Simulation summary

reaction (CH3)2NNH2* → CH3N(CH2)NH2* + H* on Ru(0001) precovered with 1.3 DMPD per nm², 1.59 nm² cell, dmpd: 2,4-dimethylpentadienyl
functional: RPBE//rev-vdW-DF2
activation barrier from the adsorbed reactant: 0.84 eV

CH3CH2I* → C2H5* + I* on Rh(111) precovered with 9.9 F/nm², lateral cell area: 1.01 nm²
functional: rev-vdW-DF2
remark: this method missed its lab check on clean surfaces' barriers
activation barrier from the adsorbed reactant: 0.44 eV
reverse activation barrier from the separately adsorbed products: 0.96 eV
energy of the transition state less that on the clean surface, both relative to the gas: -0.31 eV

the reaction IrCp(CO)2* → Ir(cyclo[CCHCHCHCH])(CO)2* + H* on Ir(111) precovered with 1.9 (Cp) per nm², 1.61 nm² cell
functional: r2SCAN+rVV10//rev-vdW-DF2
remark: the same calculation in rev-vdW-DF2 missed its lab check on clean surfaces' barriers; an adsorbate's ring lies on the surface, and has nearly left its metal; the layer has a lower arrangement that the search missed
activation barrier from the adsorbed reactant: 0.52 eV

the reaction MoCl4* → MoCl3* + Cl* on Mo(321) precovered with 12.6 NH per nm², 1.11 nm² cell
functional: optB88-vdW//rev-vdW-DF2
remark: the same calculation in rev-vdW-DF2 missed its lab check on clean surfaces' barriers; it may split as it lands
activation barrier from the adsorbed reactant: 0.97 eV